Computed values

DFT-PBEsol predicts that CoAgGe2 (Pmn21, orthorhombic) (at 1.5 GPa) has a maximum first-shell Ag–neighbour separation r_max of 2.834 Å and a ΔV/V of -1.218 %. MACE-MPA-0 (machine-learned potential) gives MnFeNi2 (Pmmm, orthorhombic) (remark: doubtful: it relaxed to a cell whose proportions differ from the given one's by over 8%) an average volume per atom of 11.6 Å³/atom. SevenNet-l3i5 (machine-learned potential) gives AgPO3 (R3m, rhombohedral) (remark: doubtful: the cell is unstable against strain in DFT) a C11 of 10.76 GPa, a C12 of 70.07 GPa, a C13 of 9.99 GPa, a C33 of 31.19 GPa and a C44 of -37.78 GPa. LDA (VWN) gives TiNiAl2 (Fm-3m, cubic) (at 4.5 GPa) a density of electronic states g(E) within roughly 0.2 eV on either side of the Fermi level of 1.013 states/eV per atom and an average v_F of 2.096 10⁵ m/s. PET-OMat-S (machine-learned potential) gives InSc3N4 (P4/mmm, tetragonal) an average volume per atom of 11.9 Å³/atom. DFT-PBE predicts that RbAgAu6S4 (Cm, monoclinic) (+2% uniaxial strain along [010]) has a maximum first-shell Ag–neighbour separation r_max of 2.858 Å and an avg. transverse strain ε_T of -0.481 %. DFT-PBEsol gives Li4PCl (R-3m, rhombohedral) (+2% biaxial strain in the (0001) plane) (remark: doubtful) a hole effective mass m_h* harmonically averaged over directions of 0.470 m_0. r2SCAN+rVV10 gives Pb2Hf2N3F3 (Pmmm, orthorhombic) (at 12 GPa) an average volume per atom of 13.6 Å³/atom. DFT (LDA) gives CoNiGeSi (Pmn21, orthorhombic) a density of electronic states g(E) within roughly 0.2 eV on either side of the Fermi level of 0.326 states/eV per atom. vdW-DF-cx gives In2ScAlN4 (I-42m, tetragonal) (remark: doubtful) a hole effective mass m_h* harmonically averaged over directions of 1.116 m_0. DFT-PBE gives Ba2LaTaO6 (Pmm2, orthorhombic) a theoretical minimum vertical band gap of 3.360 eV. DFT-PBE predicts that La3TiAl2O9 (P4/mmm) (remark: doubtful: it includes the strain energy of another functional's geometry) has a formation enthalpy of -3.21 eV atom⁻¹. PBE+D3(BJ) predicts that WMo3S8 (Imm2) has an average volume per atom of 17.3 Å³/atom. PBE+D3(BJ) predicts that MoSeTe (P-3m1, trigonal) has an average volume per atom of 21.9 Å³/atom. DFT-r2SCAN gives RbKSe3 (Cmc21) a theoretical E_gap of 1.01 eV. MACE-MPA-0 (machine-learned potential) gives ZrTiNbN3 (P3m1) a formation enthalpy of -1.48 eV atom⁻¹. DFT-PBEsol predicts that In2Sb2AlP5 (Cm, monoclinic) has a ρ_calc of 4.401 g/cm^3, an average nearest-neighbor distance ⟨d_NN⟩ of 2.522 Å, a lattice parameter along the a axis of 7.583 Å, a lattice parameter b of 4.490 Å, a lattice constant c of 14.71 Å and a conventional unit cell angle β of 99.20 °. mBJ predicts that HfZrGe2O8 (I-4, tetragonal) (+1.5% biaxial strain in the (001) plane) (remark: doubtful) has a hole effective mass m_h* harmonically averaged over directions of 1.455 m_0. DFT-PBE gives LaFeSc2O6 (I-42m, tetragonal) (remark: not the ground state) a magnetic moment per atom of 0.50 Bohr magnetons per atom. DFT-PBEsol predicts that FePt2Ni (P4/mmm, tetragonal) (+1% biaxial strain in the (110) plane) has a lattice parameter along the a axis of 3.816 Å, a lattice constant c of 3.669 Å, a ρ_calc of 15.69 g/cm^3, an average nearest-neighbor distance ⟨d_NN⟩ of 2.647 Å, a distance from platinum to the closest atom in its first coordination shell of 2.647 Å and a maximum first-shell Pt–neighbour separation r_max of 2.721 Å. In the lab, unstrained FePt2Ni (ferronickelplatinum, P4/mmm) shows a = 3.871, c = 3.635 Å and a density of 15.39 g/cm³ (calculated from X-ray cell). DFT-PBEsol predicts that K5CuSe3 (P-62m, hexagonal) (+1.5% biaxial strain in the (0001) plane, other dimensions held) has a strain energy per atom of 2.171 meV atom⁻¹ and a half-trace of the in-plane stress tensor (compression negative) of 0.687 GPa. DFT (LDA) predicts that 2H-WTe2 (P63/mmc, hexagonal) has a theoretical minimum vertical band gap of 1.058 eV. DFT-PBEsol gives V2Mo2Ge3Si5 (Amm2) a density of electronic states g(E) within roughly 0.4 eV on either side of the Fermi level of 0.355 states/eV per atom. HSE06@PBE predicts that LiC (Immm) (+3% biaxial strain in the (010) plane) has a theoretical E_gap of 4.67 eV.